Relaxed structures from a DFT study of Mn substituting for Ni at the coincidence interface of NiAl(110) with Ta-terminated WC-type TaN(0001)

They can include metastable forms and reference structures, such as a clean host or a free molecule. Learned potentials proposed many of the starting structures, and made any amorphous part.

A slab (Al78MnN60Ni77Ta80, net moment 1.4 μB), relaxed in r2SCAN with the first 66 atoms held:
296
Lattice="-8.5906 8.0993 0 -5.7271 -12.149 0 0 0 34.22" pbc="T T F"
N -5.776 -12.077 13.678
N -7.926 -10.06 13.691
N -5.057 -9.253 13.666
N -7.192 -7.238 13.715
N -4.347 -6.405 13.658
N -9.377 -5.212 13.719
N -6.496 -4.389 13.7
N -3.619 -3.574 13.664
N -11.529 -3.186 13.681
N -8.662 -2.391 13.712
N -5.774 -1.571 13.706
N -2.891 -0.736 13.701
N -10.801 -0.348 13.687
N -7.946 0.446 13.712
N -5.075 1.257 13.721
N -10.095 2.502 13.665
N -7.24 3.281 13.685
N -4.354 4.089 13.689
N -9.35 5.323 13.689
N -6.504 6.116 13.692
Ta -6.258 -10.439 15.127
Ta -10.57 -6.49 15.116
Ta -4.807 -4.744 15.087
Ta -12.706 -4.4 15.136
Ta -1.972 -3.976 15.134
Ta -4.045 -1.955 15.143
Ta -12.017 -1.556 15.139
Ta -1.183 -1.141 15.142
Ta -11.3 1.288 15.13
Ta -8.502 2.066 15.136
Ta -8.389 -8.433 15.154
Ta -5.473 -7.631 15.151
Ta -7.681 -5.612 15.211
Ta -9.924 -3.611 15.167
Ta -6.971 -2.798 15.161
Ta -9.159 -0.771 15.153
Ta -6.274 0.002 15.209
Ta -3.388 0.92 15.209
Ta -5.632 2.887 15.154
Ta -7.689 4.861 15.161
Ni -6.776 -7.657 17.292
Ni -6.16 -3.87 17.343
Ni -3.618 -3.742 17.341
Ni -8.66 -3.427 17.311
Ni -9.226 4.608 17.335
Al -5 -9.488 17.447
Ni -9.249 -7.402 17.401
Al -4.876 -5.99 17.439
Ni -12.14 -3.371 17.392
Ni -11.786 0.283 17.415
Ni -0.622 0.339 17.368
Ni -8.971 0.642 17.386
Ni -6.026 4.74 17.429
Al -7.783 -9.829 17.483
Al -10.506 -5.218 17.467
Al -10.401 -1.681 17.462
Al -2.237 -1.731 17.526
Al -7.613 -1.33 17.498
Al -10.517 2.52 17.458
Al -7.501 2.811 17.491
Al -7.726 6.531 17.461
Al -5.051 -1.598 17.575
Ni -3.52 0.257 17.595
Ni -6.215 0.777 17.558
Al -4.656 2.576 17.6
Al -7.745 -5.571 17.841
Ta -6.258 -10.475 6.503
Ta -8.406 -8.45 6.508
Ta -5.543 -7.64 6.502
Ta -10.552 -6.427 6.508
Ta -7.691 -5.615 6.509
Ta -4.827 -4.804 6.502
Ta -12.7 -4.401 6.503
Ta -1.962 -3.995 6.5
Ta -9.836 -3.592 6.508
Ta -6.974 -2.78 6.509
Ta -4.111 -1.969 6.506
Ta -11.984 -1.566 6.502
Ta -1.247 -1.16 6.503
Ta -9.12 -0.757 6.507
Ta -6.257 0.053 6.511
Ta -3.395 0.864 6.509
Ta -11.268 1.269 6.5
Ta -8.404 2.078 6.505
Ta -5.541 2.887 6.509
Ta -7.688 4.913 6.504
N -5.781 -12.094 7.971
N -7.931 -10.069 7.976
N -5.066 -9.259 7.97
N -7.215 -7.234 7.976
N -4.35 -6.424 7.968
N -12.223 -6.021 7.973
N -9.361 -5.211 7.978
N -6.5 -4.399 7.976
N -3.634 -3.587 7.97
N -11.507 -3.186 7.973
N -8.645 -2.376 7.978
N -5.783 -1.565 7.979
N -2.918 -0.753 7.976
N -10.791 -0.351 7.971
N -7.928 0.458 7.977
N -5.066 1.268 7.98
N -10.076 2.485 7.969
N -7.212 3.293 7.975
N -4.35 4.103 7.978
N -9.36 5.32 7.97
Ta -6.262 -10.47 9.376
Ta -8.41 -8.447 9.384
Ta -5.546 -7.635 9.376
Ta -10.557 -6.424 9.383
Ta -7.695 -5.612 9.387
Ta -4.831 -4.8 9.374
Ta -12.704 -4.398 9.377
Ta -1.966 -3.99 9.373
Ta -9.841 -3.589 9.384
Ta -6.978 -2.778 9.386
Ta -4.114 -1.965 9.381
Ta -11.988 -1.563 9.376
Ta -1.25 -1.155 9.378
Ta -9.125 -0.754 9.383
Ta -6.262 0.056 9.39
Ta -3.398 0.868 9.387
Ta -11.272 1.273 9.372
Ta -8.409 2.08 9.379
Ta -5.546 2.889 9.386
Ta -7.693 4.916 9.378
N -5.781 -12.09 10.821
N -7.933 -10.067 10.83
N -5.067 -9.255 10.82
N -7.216 -7.228 10.834
N -4.351 -6.42 10.815
N -9.36 -5.211 10.836
N -6.505 -4.399 10.831
N -3.634 -3.581 10.819
N -11.509 -3.185 10.825
N -8.648 -2.376 10.834
N -5.784 -1.563 10.836
N -2.918 -0.748 10.831
N -10.793 -0.349 10.823
N -7.93 0.457 10.834
N -5.067 1.267 10.839
N -10.078 2.487 10.818
N -7.216 3.291 10.829
N -4.353 4.099 10.832
N -9.36 5.325 10.822
N -6.499 6.127 10.825
Ta -4.83 -4.795 12.249
Ta -6.259 -10.466 12.259
Ta -8.408 -8.447 12.274
Ta -5.544 -7.629 12.261
Ta -10.557 -6.43 12.268
Ta -7.694 -5.613 12.292
Ta -12.704 -4.401 12.261
Ta -1.963 -3.984 12.253
Ta -9.843 -3.593 12.277
Ta -6.981 -2.778 12.279
Ta -4.11 -1.957 12.27
Ta -11.988 -1.561 12.26
Ta -1.246 -1.15 12.267
Ta -9.127 -0.759 12.274
Ta -6.261 0.051 12.289
Ta -3.397 0.869 12.286
Ta -11.273 1.277 12.254
Ta -8.413 2.075 12.266
Ta -5.548 2.88 12.277
Ta -7.694 4.914 12.266
Ni -3.435 -5.671 19.427
Al -13.465 -3.557 19.444
Ni -11.994 -1.536 19.424
Ni -6.353 -9.675 19.491
Al -4.87 -7.681 19.484
Al -10.542 -7.567 19.539
Ni -11.952 -5.515 19.453
Al -4.856 -3.611 19.503
Al -2.028 -3.604 19.462
Al -10.519 -3.491 19.489
Ni -9.031 -1.502 19.508
Al -2.007 0.428 19.514
Al -10.501 0.482 19.459
Al -7.674 0.563 19.527
Ni -9.092 2.555 19.454
Al -7.677 4.612 19.462
Ni -9.185 6.551 19.459
Al -7.747 -7.632 19.56
Ni -6.207 -5.628 19.617
Al -7.642 -3.534 19.557
Ni -3.508 -1.568 19.59
Ni -6.283 -1.498 19.619
Al -4.859 0.507 19.597
Ni -3.382 2.487 19.605
Ni -6.215 2.58 19.571
Ni -9.197 -5.554 19.654
Al -4.837 -9.628 21.497
Ni -6.259 -7.59 21.547
Ni -12.019 -3.534 21.479
Ni -3.408 -3.524 21.529
Al -10.561 -1.536 21.505
Al -1.974 -1.535 21.542
Ni -11.97 0.474 21.481
Ni -9.135 0.495 21.537
Ni -0.537 0.49 21.505
Al -10.565 2.521 21.493
Al -7.723 2.536 21.537
Ni -6.281 4.528 21.529
Ni -9.144 4.551 21.468
Al -7.706 6.574 21.494
Al -7.692 -9.623 21.58
Ni -9.145 -7.585 21.596
Al -10.615 -5.566 21.583
Al -7.692 -5.579 21.587
Al -4.79 -5.59 21.563
Ni -9.138 -3.571 21.551
Ni -6.246 -3.573 21.581
Al -7.712 -1.534 21.585
Al -4.853 -1.525 21.611
Ni -6.296 0.518 21.588
Ni -3.402 0.489 21.587
Al -4.828 2.527 21.597
Al -4.809 -7.589 23.548
Al -13.427 -3.547 23.545
Al -1.958 -3.549 23.543
Al -10.57 0.492 23.547
Al -1.929 0.513 23.541
Al -7.725 4.544 23.541
Ni -6.231 -9.603 23.562
Al -7.688 -7.591 23.581
Ni -12.035 -5.585 23.582
Ni -9.153 -5.583 23.598
Ni -6.247 -5.566 23.605
Ni -3.374 -5.565 23.57
Al -10.592 -3.559 23.552
Al -7.714 -3.562 23.58
Al -4.815 -3.55 23.583
Ni -12 -1.527 23.558
Ni -9.159 -1.543 23.581
Ni -6.288 -1.547 23.603
Ni -3.384 -1.489 23.631
Al -7.721 0.484 23.587
Al -4.866 0.5 23.568
Ni -9.147 2.507 23.57
Ni -6.308 2.515 23.577
Ni -3.4 2.515 23.634
Al -4.867 4.547 23.582
Ni -9.116 6.581 23.554
Al -4.828 -9.619 25.597
Al -7.638 -9.543 25.599
Ni -9.147 -7.592 25.579
Ni -6.225 -7.572 25.576
Al -10.592 -5.582 25.604
Al -7.709 -5.582 25.612
Al -4.808 -5.564 25.606
Ni -9.163 -3.563 25.57
Ni -6.283 -3.571 25.586
Ni -12.019 -3.549 25.575
Ni -3.375 -3.548 25.579
Al -4.879 -1.593 25.615
Al -1.907 -1.589 25.602
Al -10.577 -1.535 25.596
Al -7.718 -1.54 25.611
Ni -11.982 0.495 25.573
Ni -9.143 0.485 25.586
Ni -6.245 0.489 25.596
Ni -0.568 0.509 25.586
Al -10.559 2.519 25.602
Al -7.715 2.503 25.607
Al -4.899 2.586 25.606
Ni -9.115 4.526 25.577
Ni -6.318 4.552 25.584
Al -7.714 6.581 25.603
Mn -3.387 0.506 25.714
Ni -6.249 -9.608 27.531
Ni -12.012 -5.578 27.523
Ni -9.154 -5.588 27.515
Ni -6.257 -5.572 27.51
Ni -3.389 -5.568 27.527
Ni -11.995 -1.525 27.516
Ni -9.152 -1.537 27.516
Ni -6.29 -1.547 27.535
Ni -3.389 -1.47 27.499
Ni -9.14 2.513 27.527
Ni -6.295 2.523 27.538
Ni -3.402 2.473 27.49
Ni -9.119 6.572 27.545
Al -7.7 -7.598 27.695
Al -4.826 -7.589 27.703
Al -10.573 -3.56 27.702
Al -7.717 -3.567 27.694
Al -13.418 -3.545 27.708
Al -4.826 -3.547 27.701
Al -1.969 -3.546 27.711
Al -10.572 0.495 27.708
Al -7.718 0.485 27.709
Al -7.712 4.543 27.711
Al -4.846 4.539 27.699
Al -4.923 0.493 27.847
Al -1.884 0.51 27.862

A slab (Al78MnN60Ni77Ta80, net moment 0.1 μB), relaxed in r2SCAN with the first 66 atoms held:
296
Lattice="-8.5906 8.0993 0 -5.7271 -12.149 0 0 0 34.22" pbc="T T F"
N -5.776 -12.077 13.678
N -7.926 -10.06 13.691
N -5.057 -9.253 13.666
N -7.192 -7.238 13.715
N -4.347 -6.405 13.658
N -9.377 -5.212 13.719
N -6.496 -4.389 13.7
N -3.619 -3.574 13.664
N -11.529 -3.186 13.681
N -8.662 -2.391 13.712
N -5.774 -1.571 13.706
N -2.891 -0.736 13.701
N -10.801 -0.348 13.687
N -7.946 0.446 13.712
N -5.075 1.257 13.721
N -10.095 2.502 13.665
N -7.24 3.281 13.685
N -4.354 4.089 13.689
N -9.35 5.323 13.689
N -6.504 6.116 13.692
Ta -6.258 -10.439 15.127
Ta -10.57 -6.49 15.116
Ta -4.807 -4.744 15.087
Ta -12.706 -4.4 15.136
Ta -1.972 -3.976 15.134
Ta -4.045 -1.955 15.143
Ta -12.017 -1.556 15.139
Ta -1.183 -1.141 15.142
Ta -11.3 1.288 15.13
Ta -8.502 2.066 15.136
Ta -8.389 -8.433 15.154
Ta -5.473 -7.631 15.151
Ta -7.681 -5.612 15.211
Ta -9.924 -3.611 15.167
Ta -6.971 -2.798 15.161
Ta -9.159 -0.771 15.153
Ta -6.274 0.002 15.209
Ta -3.388 0.92 15.209
Ta -5.632 2.887 15.154
Ta -7.689 4.861 15.161
Ni -6.776 -7.657 17.292
Ni -6.16 -3.87 17.343
Ni -3.618 -3.742 17.341
Ni -8.66 -3.427 17.311
Ni -9.226 4.608 17.335
Al -5 -9.488 17.447
Ni -9.249 -7.402 17.401
Al -4.876 -5.99 17.439
Ni -12.14 -3.371 17.392
Ni -11.786 0.283 17.415
Ni -0.622 0.339 17.368
Ni -8.971 0.642 17.386
Ni -6.026 4.74 17.429
Al -7.783 -9.829 17.483
Al -10.506 -5.218 17.467
Al -10.401 -1.681 17.462
Al -2.237 -1.731 17.526
Al -7.613 -1.33 17.498
Al -10.517 2.52 17.458
Al -7.501 2.811 17.491
Al -7.726 6.531 17.461
Al -5.051 -1.598 17.575
Ni -3.52 0.257 17.595
Ni -6.215 0.777 17.558
Al -4.656 2.576 17.6
Al -7.745 -5.571 17.841
Mn -8.602 -2.43 4.335
Ta -6.252 -10.47 6.499
Ta -8.403 -8.445 6.505
Ta -5.545 -7.64 6.499
Ta -10.561 -6.432 6.505
Ta -7.697 -5.595 6.493
Ta -4.82 -4.803 6.501
Ta -12.703 -4.406 6.504
Ta -1.961 -3.991 6.503
Ta -9.855 -3.601 6.517
Ta -6.954 -2.782 6.524
Ta -4.106 -1.968 6.507
Ta -11.965 -1.569 6.488
Ta -1.248 -1.159 6.501
Ta -9.126 -0.744 6.51
Ta -6.275 0.039 6.499
Ta -3.404 0.865 6.505
Ta -11.267 1.277 6.498
Ta -8.409 2.083 6.505
Ta -5.545 2.88 6.506
Ta -7.692 4.911 6.505
N -5.782 -12.093 7.969
N -7.931 -10.067 7.968
N -5.066 -9.258 7.96
N -7.215 -7.232 7.964
N -4.35 -6.422 7.966
N -9.361 -5.223 7.979
N -6.494 -4.41 7.98
N -3.631 -3.587 7.971
N -11.521 -3.187 7.975
N -8.646 -2.376 7.976
N -5.771 -1.558 7.984
N -2.918 -0.752 7.973
N -10.802 -0.346 7.972
N -7.923 0.466 7.979
N -5.067 1.267 7.971
N -10.076 2.488 7.97
N -7.213 3.293 7.973
N -4.352 4.101 7.973
N -9.36 5.322 7.97
N -6.499 6.125 7.973
Ta -6.262 -10.469 9.374
Ta -8.41 -8.447 9.381
Ta -5.546 -7.635 9.373
Ta -10.556 -6.426 9.383
Ta -7.694 -5.614 9.385
Ta -4.831 -4.8 9.376
Ta -12.705 -4.398 9.379
Ta -1.965 -3.99 9.376
Ta -9.841 -3.59 9.385
Ta -6.978 -2.778 9.389
Ta -4.113 -1.964 9.384
Ta -11.99 -1.562 9.374
Ta -1.249 -1.154 9.378
Ta -9.125 -0.755 9.383
Ta -6.261 0.057 9.389
Ta -3.398 0.869 9.384
Ta -11.273 1.273 9.374
Ta -8.408 2.08 9.382
Ta -5.546 2.889 9.384
Ta -7.693 4.916 9.38
N -5.782 -12.09 10.82
N -7.933 -10.067 10.828
N -5.067 -9.255 10.818
N -7.217 -7.228 10.831
N -4.351 -6.421 10.815
N -9.36 -5.212 10.835
N -6.505 -4.4 10.832
N -3.634 -3.581 10.821
N -11.51 -3.185 10.825
N -8.648 -2.376 10.833
N -5.783 -1.563 10.837
N -2.917 -0.747 10.831
N -10.794 -0.349 10.822
N -7.93 0.457 10.834
N -5.067 1.267 10.838
N -10.078 2.487 10.82
N -7.216 3.291 10.829
N -4.353 4.099 10.83
N -9.36 5.325 10.823
N -6.5 6.127 10.826
Ta -4.83 -4.795 12.25
Ta -6.259 -10.465 12.258
Ta -8.408 -8.447 12.272
Ta -5.544 -7.629 12.26
Ta -10.557 -6.43 12.267
Ta -7.694 -5.613 12.292
Ta -12.704 -4.4 12.261
Ta -1.963 -3.984 12.254
Ta -9.843 -3.594 12.276
Ta -6.981 -2.778 12.279
Ta -4.109 -1.957 12.271
Ta -11.988 -1.561 12.259
Ta -1.245 -1.149 12.267
Ta -9.127 -0.759 12.274
Ta -6.261 0.051 12.289
Ta -3.396 0.87 12.285
Ta -11.273 1.276 12.255
Ta -8.413 2.075 12.267
Ta -5.548 2.88 12.277
Ta -7.694 4.914 12.267
Ni -3.433 -5.67 19.427
Al -13.464 -3.557 19.446
Ni -11.989 -1.538 19.428
Ni -6.35 -9.678 19.49
Al -4.866 -7.683 19.484
Al -10.544 -7.568 19.537
Ni -11.952 -5.514 19.451
Al -4.859 -3.613 19.5
Al -2.026 -3.605 19.46
Al -10.516 -3.491 19.491
Ni -9.031 -1.502 19.518
Al -2.006 0.426 19.512
Al -10.498 0.48 19.461
Al -7.673 0.56 19.532
Ni -9.087 2.554 19.451
Al -7.676 4.611 19.461
Ni -9.181 6.55 19.458
Al -7.747 -7.636 19.556
Ni -6.206 -5.632 19.611
Al -7.645 -3.535 19.558
Ni -3.512 -1.569 19.589
Ni -6.288 -1.501 19.625
Al -4.863 0.504 19.597
Ni -3.385 2.484 19.602
Ni -6.217 2.579 19.569
Ni -9.199 -5.558 19.651
Al -4.831 -9.631 21.502
Ni -6.258 -7.596 21.538
Ni -12.012 -3.537 21.476
Ni -3.411 -3.529 21.519
Al -10.552 -1.539 21.525
Al -1.968 -1.54 21.53
Ni -11.965 0.469 21.48
Ni -9.134 0.494 21.541
Ni -0.54 0.49 21.511
Al -10.564 2.518 21.489
Al -7.718 2.531 21.54
Ni -9.14 4.542 21.468
Ni -6.28 4.526 21.528
Al -7.706 6.572 21.492
Al -7.692 -9.629 21.568
Ni -9.147 -7.582 21.587
Al -10.614 -5.569 21.581
Al -7.691 -5.583 21.581
Al -4.791 -5.595 21.557
Ni -9.134 -3.577 21.558
Ni -6.253 -3.575 21.577
Al -7.718 -1.536 21.608
Al -4.864 -1.528 21.612
Ni -6.293 0.512 21.601
Ni -3.404 0.479 21.584
Al -4.833 2.521 21.591
Al -4.815 -7.6 23.537
Al -13.424 -3.551 23.53
Al -1.958 -3.552 23.536
Al -7.722 4.538 23.542
Ni -6.252 -9.619 23.554
Al -7.688 -7.598 23.573
Ni -12.033 -5.592 23.573
Ni -9.149 -5.591 23.596
Ni -6.245 -5.569 23.591
Ni -3.379 -5.569 23.565
Al -10.589 -3.562 23.557
Al -7.708 -3.56 23.586
Al -4.814 -3.549 23.572
Ni -11.985 -1.531 23.578
Ni -6.292 -1.541 23.634
Ni -3.37 -1.514 23.579
Al -10.573 0.487 23.551
Al -7.723 0.481 23.591
Al -4.836 0.495 23.588
Al -1.954 0.506 23.56
Ni -9.149 2.509 23.565
Ni -6.294 2.503 23.588
Ni -3.4 2.528 23.584
Al -4.862 4.539 23.579
Ni -9.119 6.584 23.551
Ni -9.158 -1.545 23.654
Al -7.695 -9.612 25.582
Al -4.858 -9.626 25.565
Ni -9.136 -7.583 25.573
Ni -6.249 -7.592 25.563
Al -10.597 -5.586 25.6
Al -7.695 -5.575 25.601
Al -4.815 -5.574 25.588
Ni -9.156 -3.575 25.57
Ni -12.026 -3.547 25.559
Ni -6.248 -3.543 25.57
Ni -3.377 -3.547 25.569
Al -4.8 -1.527 25.585
Al -1.948 -1.534 25.586
Ni -12.001 0.476 25.562
Ni -9.154 0.491 25.579
Ni -6.266 0.477 25.576
Ni -3.377 0.497 25.571
Ni -0.535 0.501 25.566
Al -10.566 2.513 25.594
Al -7.711 2.505 25.605
Al -4.834 2.518 25.597
Ni -9.137 4.522 25.565
Ni -6.296 4.528 25.571
Al -7.717 6.56 25.589
Al -10.552 -1.543 25.696
Al -7.743 -1.539 25.71
Ni -6.289 -9.621 27.501
Ni -12.05 -5.603 27.512
Ni -6.237 -5.579 27.499
Ni -3.412 -5.582 27.512
Ni -9.145 -5.51 27.513
Ni -12.118 -1.538 27.494
Ni -6.159 -1.532 27.496
Ni -3.365 -1.536 27.508
Ni -9.143 2.433 27.529
Ni -6.241 2.526 27.508
Ni -3.385 2.535 27.501
Ni -9.143 6.554 27.516
Al -10.633 -3.559 27.642
Al -7.657 -3.55 27.639
Al -10.618 0.468 27.65
Al -7.65 0.481 27.649
Al -10.559 -7.583 27.679
Al -7.708 -7.573 27.682
Al -4.853 -7.6 27.709
Al -13.457 -3.567 27.71
Al -4.809 -3.558 27.703
Al -1.954 -3.586 27.696
Al -4.806 0.502 27.7
Al -1.967 0.499 27.697
Al -7.723 4.506 27.69

A slab (Al78MnN60Ni77Ta80, net moment 0.3 μB), relaxed in r2SCAN with the first 66 atoms held:
296
Lattice="-8.5906 8.0993 0 -5.7271 -12.149 0 0 0 34.22" pbc="T T F"
N -5.776 -12.077 13.678
N -7.926 -10.06 13.691
N -5.057 -9.253 13.666
N -7.192 -7.238 13.715
N -4.347 -6.405 13.658
N -9.377 -5.212 13.719
N -6.496 -4.389 13.7
N -3.619 -3.574 13.664
N -11.529 -3.186 13.681
N -8.662 -2.391 13.712
N -5.774 -1.571 13.706
N -2.891 -0.736 13.701
N -10.801 -0.348 13.687
N -7.946 0.446 13.712
N -5.075 1.257 13.721
N -10.095 2.502 13.665
N -7.24 3.281 13.685
N -4.354 4.089 13.689
N -9.35 5.323 13.689
N -6.504 6.116 13.692
Ta -6.258 -10.439 15.127
Ta -10.57 -6.49 15.116
Ta -4.807 -4.744 15.087
Ta -12.706 -4.4 15.136
Ta -1.972 -3.976 15.134
Ta -4.045 -1.955 15.143
Ta -12.017 -1.556 15.139
Ta -1.183 -1.141 15.142
Ta -11.3 1.288 15.13
Ta -8.502 2.066 15.136
Ta -8.389 -8.433 15.154
Ta -5.473 -7.631 15.151
Ta -7.681 -5.612 15.211
Ta -9.924 -3.611 15.167
Ta -6.971 -2.798 15.161
Ta -9.159 -0.771 15.153
Ta -6.274 0.002 15.209
Ta -3.388 0.92 15.209
Ta -5.632 2.887 15.154
Ta -7.689 4.861 15.161
Ni -6.776 -7.657 17.292
Ni -6.16 -3.87 17.343
Ni -3.618 -3.742 17.341
Ni -8.66 -3.427 17.311
Ni -9.226 4.608 17.335
Al -5 -9.488 17.447
Ni -9.249 -7.402 17.401
Al -4.876 -5.99 17.439
Ni -12.14 -3.371 17.392
Ni -11.786 0.283 17.415
Ni -0.622 0.339 17.368
Ni -8.971 0.642 17.386
Ni -6.026 4.74 17.429
Al -7.783 -9.829 17.483
Al -10.506 -5.218 17.467
Al -10.401 -1.681 17.462
Al -2.237 -1.731 17.526
Al -7.613 -1.33 17.498
Al -10.517 2.52 17.458
Al -7.501 2.811 17.491
Al -7.726 6.531 17.461
Al -5.051 -1.598 17.575
Ni -3.52 0.257 17.595
Ni -6.215 0.777 17.558
Al -4.656 2.576 17.6
Al -7.745 -5.571 17.841
Mn -3.905 -8.025 4.353
Ta -6.264 -10.481 6.491
Ta -8.405 -8.449 6.506
Ta -5.576 -7.631 6.516
Ta -10.55 -6.427 6.507
Ta -7.691 -5.613 6.505
Ta -4.828 -4.797 6.489
Ta -12.699 -4.402 6.501
Ta -1.963 -3.994 6.499
Ta -9.837 -3.592 6.505
Ta -6.968 -2.774 6.509
Ta -4.117 -1.968 6.507
Ta -11.978 -1.592 6.513
Ta -1.255 -1.158 6.501
Ta -9.111 -0.757 6.496
Ta -6.259 0.053 6.511
Ta -3.394 0.861 6.508
Ta -11.25 1.289 6.512
Ta -8.407 2.081 6.505
Ta -5.541 2.885 6.504
Ta -7.692 4.912 6.501
N -5.072 -9.266 7.964
N -7.231 -7.23 7.979
N -4.353 -6.416 7.962
N -9.36 -5.21 7.975
N -6.501 -4.396 7.97
N -3.636 -3.584 7.965
N -11.502 -3.2 7.975
N -8.642 -2.376 7.972
N -5.782 -1.563 7.979
N -2.919 -0.753 7.974
N -10.783 -0.353 7.966
N -0.057 0.053 7.964
N -7.925 0.457 7.973
N -5.067 1.269 7.978
N -2.207 2.077 7.971
N -10.064 2.495 7.972
N -7.212 3.293 7.971
N -4.351 4.103 7.975
N -9.361 5.32 7.967
N -6.497 6.127 7.97
Ta -6.262 -10.471 9.375
Ta -8.411 -8.448 9.385
Ta -5.545 -7.636 9.378
Ta -10.557 -6.425 9.383
Ta -7.695 -5.611 9.388
Ta -4.831 -4.8 9.372
Ta -12.704 -4.399 9.377
Ta -1.966 -3.99 9.374
Ta -9.84 -3.589 9.385
Ta -6.978 -2.777 9.387
Ta -4.114 -1.965 9.382
Ta -11.988 -1.562 9.377
Ta -1.25 -1.156 9.377
Ta -9.125 -0.754 9.382
Ta -6.261 0.057 9.391
Ta -3.398 0.868 9.387
Ta -11.272 1.272 9.374
Ta -8.407 2.08 9.381
Ta -5.546 2.89 9.384
Ta -7.692 4.915 9.377
N -5.782 -12.09 10.82
N -7.932 -10.067 10.829
N -5.067 -9.256 10.819
N -7.217 -7.228 10.834
N -4.351 -6.42 10.814
N -9.36 -5.211 10.835
N -6.505 -4.399 10.831
N -3.635 -3.581 10.818
N -11.509 -3.185 10.825
N -8.648 -2.376 10.833
N -5.784 -1.563 10.837
N -2.918 -0.748 10.831
N -10.793 -0.35 10.822
N -7.929 0.456 10.833
N -5.067 1.267 10.839
N -10.078 2.487 10.819
N -7.216 3.291 10.828
N -4.353 4.099 10.831
N -9.361 5.324 10.821
N -6.5 6.127 10.824
Ta -4.83 -4.795 12.249
Ta -6.259 -10.466 12.259
Ta -8.408 -8.447 12.274
Ta -5.544 -7.629 12.261
Ta -10.557 -6.429 12.267
Ta -7.693 -5.613 12.292
Ta -12.704 -4.401 12.261
Ta -1.963 -3.984 12.253
Ta -9.842 -3.593 12.277
Ta -6.981 -2.778 12.279
Ta -4.11 -1.957 12.27
Ta -11.988 -1.561 12.26
Ta -1.246 -1.15 12.266
Ta -9.126 -0.759 12.274
Ta -6.261 0.051 12.29
Ta -3.396 0.869 12.286
Ta -11.273 1.277 12.254
Ta -8.412 2.075 12.267
Ta -5.548 2.88 12.277
Ta -7.694 4.914 12.266
Ni -3.433 -5.67 19.427
Al -13.464 -3.557 19.446
Ni -11.989 -1.538 19.428
Ni -6.35 -9.678 19.49
Al -4.866 -7.683 19.484
Al -10.544 -7.568 19.537
Ni -11.952 -5.514 19.451
Al -4.859 -3.612 19.5
Al -2.026 -3.605 19.46
Al -10.516 -3.491 19.491
Ni -9.031 -1.502 19.518
Al -2.006 0.426 19.512
Al -10.498 0.48 19.461
Al -7.673 0.56 19.532
Ni -9.087 2.554 19.451
Al -7.676 4.611 19.461
Ni -9.181 6.55 19.458
Al -7.747 -7.636 19.556
Ni -6.206 -5.632 19.611
Al -7.645 -3.535 19.558
Ni -3.512 -1.569 19.589
Ni -6.288 -1.501 19.625
Al -4.863 0.504 19.597
Ni -3.385 2.484 19.602
Ni -6.217 2.579 19.569
Ni -9.199 -5.558 19.651
Al -4.831 -9.631 21.502
Ni -6.258 -7.596 21.539
Ni -12.012 -3.537 21.476
Ni -3.411 -3.529 21.519
Al -10.552 -1.539 21.525
Al -1.968 -1.54 21.53
Ni -11.965 0.469 21.481
Ni -9.134 0.494 21.541
Ni -0.54 0.49 21.511
Al -10.565 2.518 21.489
Al -7.718 2.531 21.54
Ni -9.14 4.542 21.468
Ni -6.28 4.526 21.528
Al -7.706 6.572 21.492
Al -7.692 -9.63 21.568
Ni -9.147 -7.582 21.587
Al -10.614 -5.569 21.581
Al -7.691 -5.583 21.581
Al -4.791 -5.595 21.557
Ni -9.134 -3.577 21.558
Ni -6.253 -3.575 21.577
Al -7.718 -1.536 21.608
Al -4.864 -1.528 21.612
Ni -6.293 0.512 21.601
Ni -3.404 0.479 21.584
Al -4.833 2.521 21.591
Al -4.815 -7.6 23.538
Al -13.424 -3.551 23.53
Al -1.958 -3.552 23.536
Al -7.722 4.538 23.542
Ni -6.252 -9.619 23.554
Al -7.688 -7.598 23.573
Ni -12.033 -5.592 23.573
Ni -9.149 -5.591 23.596
Ni -6.245 -5.569 23.591
Ni -3.379 -5.569 23.565
Al -10.589 -3.562 23.557
Al -7.708 -3.56 23.587
Al -4.814 -3.549 23.572
Ni -11.985 -1.531 23.579
Ni -6.292 -1.541 23.634
Ni -3.371 -1.514 23.579
Al -10.573 0.487 23.551
Al -7.723 0.481 23.591
Al -4.836 0.494 23.588
Al -1.954 0.506 23.56
Ni -9.149 2.509 23.565
Ni -6.294 2.503 23.588
Ni -3.4 2.527 23.584
Al -4.862 4.539 23.579
Ni -9.119 6.584 23.551
Ni -9.158 -1.545 23.655
Al -7.696 -9.612 25.582
Al -4.858 -9.626 25.565
Ni -9.136 -7.583 25.573
Ni -6.249 -7.592 25.563
Al -10.597 -5.586 25.6
Al -7.695 -5.575 25.601
Al -4.815 -5.574 25.588
Ni -9.156 -3.576 25.57
Ni -12.026 -3.547 25.559
Ni -6.248 -3.543 25.57
Ni -3.377 -3.547 25.569
Al -4.801 -1.527 25.585
Al -1.948 -1.534 25.586
Ni -12.001 0.476 25.562
Ni -9.154 0.491 25.579
Ni -6.266 0.476 25.576
Ni -3.378 0.497 25.571
Ni -0.535 0.5 25.566
Al -10.566 2.512 25.594
Al -7.711 2.505 25.605
Al -4.835 2.518 25.597
Ni -9.137 4.522 25.565
Ni -6.296 4.528 25.571
Al -7.717 6.56 25.589
Al -10.552 -1.543 25.697
Al -7.743 -1.539 25.71
Ni -6.289 -9.621 27.501
Ni -12.049 -5.603 27.512
Ni -6.237 -5.579 27.499
Ni -3.412 -5.582 27.512
Ni -9.145 -5.51 27.513
Ni -12.118 -1.539 27.495
Ni -6.159 -1.532 27.497
Ni -3.365 -1.537 27.508
Ni -9.143 2.433 27.529
Ni -6.242 2.525 27.508
Ni -3.385 2.535 27.501
Ni -9.143 6.554 27.516
Al -10.633 -3.559 27.642
Al -7.657 -3.55 27.64
Al -10.618 0.468 27.65
Al -7.651 0.481 27.649
Al -10.559 -7.584 27.68
Al -7.708 -7.574 27.682
Al -4.853 -7.6 27.709
Al -13.457 -3.567 27.71
Al -4.809 -3.559 27.704
Al -1.954 -3.586 27.696
Al -4.806 0.502 27.701
Al -1.967 0.499 27.697
Al -7.723 4.506 27.691
